Simulation summary

Compound; Symmetry; System; Method; Remark; Result
Ti2AlC; P63/mmc; Au on Ti's site; r2SCAN meta-GGA; -; "partial charge on gold from Bader analysis -1.36 e; atomic magnetic moment of gold 0 μB; Ω_rel 0.4 Å3; minimum Au-C distance 2.46 Å; minimum Au-Al distance 2.64 Å; minimum Au-Ti distance 3.08 Å"
an extra Au atom in organosilicate glass (SiCOH) with one methyl group to each Si; -; charge 0, mean over cells' lowest sites; r2SCAN meta-GGA; the glass is a bond-switching model; "atoms-in-molecules (AIM) charge on Au -0.45 e; net spin moment 1 μB"